DFT results

Ga₂InSc₆Al₃N₁₂ [P-1, #2]
functional: HSE
remark: doubtful: it includes the strain energy of another functional's geometry
energy of mixing from AlSc2InN4 and AlSc2GaN4 in the P2/m structure: 6.830 meV/atom